formula & system & theory & remark & CBM depth below vacuum [eV] \\
\hline
cadmium(II) chloride (CdCl$_{2}$) & 2D slab, bilayer, parallel stacking, Cl over Cd & PBE+D3(BJ) & - & 4.23 \\
tin(IV) sulfide (SnS$_{2}$) & 2D slab, bilayer, parallel stacking, S over Sn & HSEsol & - & 5.28 \\
GaTe & sheet, two layers, parallel, Te over Te & LDA & - & 4.30 \\
gallium(II) selenide (GaSe) & 2D slab, two monolayers stacked with a 180° twist, selenium above gallium & LAK & - & 3.54 \\
Hf$_{2}$N$_{2}$IBr & 2D slab, two monolayers stacked with a 180° twist, iodine above nitrogen & HSE06@PBE & doubtful & 4.29 \\
WSeTe & 2D slab, bilayer, parallel stacking, Te over W & PBE+D3(BJ) & doubtful & 4.48 \\
Bi$_{2}$SeTe$_{2}$ & 2D slab, two monolayers stacked with a 180° twist, tellurium above bismuth & HSE06 & doubtful & 4.48 \\
tungsten disulphide (WS$_{2}$) & 2D slab, two monolayers stacked with a 180° twist, sulfur above tungsten & optB88-vdW & - & 4.19 \\
indium monotelluride (InTe) & 2D slab, bilayer, one layer rotated by 180°, Te at the hollow site & HSE06 & - & 3.81 \\
Bi2Se2Te & sheet, two layers, parallel, Se over Se & r2SCAN+D3(BJ) & - & 4.69 \\
InGaS2 & sheet, two layers, parallel, S over a hollow & PBE+D3 & doubtful & 4.33 \\
InS & sheet, two layers, parallel, S over In & optB88-vdW & - & 5.12 \\
platinum(IV) sulfide (PtS$_{2}$) & 2D slab, bilayer, parallel stacking, S over Pt & MS2 & - & 4.65 \\
MoSeTe & 2D slab, two monolayers stacked with a 180° twist, selenium above molybdenum & PBE+D3(BJ) & doubtful & 3.42 \\
Al$_{2}$SeS & 2D slab, bilayer, parallel stacking, Se over S & HSE06 & doubtful & 3.91 \\
WSSe & 2D slab, bilayer, parallel stacking, Se over S & HSE06@PBE & doubtful & 4.35 \\
NiSO & sheet & LDA & doubtful & 5.47 \\
gallium(II) sulfide (GaS) & 2D slab, two monolayers stacked with a 180° twist, sulfur above gallium & LDA+SOC & - & 4.19 \\
bismuth(III) telluride (Bi$_{2}$Te$_{3}$) & 2D slab, two monolayers stacked with a 180° twist, tellurium above tellurium & PBE+D3(BJ) & - & 4.31 \\
boron phosphide (BP) & 2D slab, bilayer, one layer rotated by 180°, B at the hollow site & rev-vdW-DF2 & - & 4.41 \\
CdI2 & sheet & r2SCAN & - & 3.73 \\
BiSbTe$_{3}$ & 2D slab, bilayer, parallel stacking, Te over Te & PBE+D3(BJ) & - & 4.22 \\
ZrSeTe & 2D slab, two monolayers stacked with a 180° twist, tellurium above zirconium & PBE+D3(BJ) & doubtful & 5.20 \\
InGaSSe & 2D slab, two monolayers stacked with a 180° twist, selenium above indium & HSE06+D3(BJ) & doubtful & 4.51 \\